DFT results

compound  symmetry  functional  result
La₂ZrTiO₄N₂  P2₁, monoclinic  r²SCAN  theoretical band gap 2.15 eV
Zn₃Sn₂P₄Te (010) surface  Cmc2₁, orthorhombic  r2SCAN+rVV10  surface energy 0.51 J/m2